Simulation summary

According to r²SCAN, Cs5AtCl4 in I4/m has a r2SCAN-calculated gap in the absence of spin-orbit effects of 4.25 eV. At the r²SCAN level, triclinic C$_{4}$H$_{5}$N$_{3}$S in P-1 shows a r2SCAN-calculated gap in the absence of spin-orbit effects of 3.99 eV. At the r²SCAN level, cubic Fr$_{2}$AgBiCl$_{6}$ in Fm-3m shows a r2SCAN-calculated gap in the absence of spin-orbit effects of 2.17 eV. According to r²SCAN, monoclinic CaAl$_{2}$SiO$_{6}$ in P2/c has a r2SCAN-calculated gap in the absence of spin-orbit effects of 5.57 eV. According to r²SCAN, CsLaGe2O6 in C2/c has a r2SCAN-calculated gap in the absence of spin-orbit effects of 4.31 eV. According to r²SCAN, CeLi2I6 in P-31m, no. 162 has a r2SCAN-calculated gap in the absence of spin-orbit effects of 0.95 eV. At the r²SCAN level, monoclinic Pa$_{2}$SeCl$_{8}$ in C2/m shows a r2SCAN-calculated gap in the absence of spin-orbit effects of 1.79 eV. According to r²SCAN, orthorhombic CaRh$_{2}$O$_{4}$ in Pnma has a r2SCAN-calculated gap in the absence of spin-orbit effects of 1.22 eV.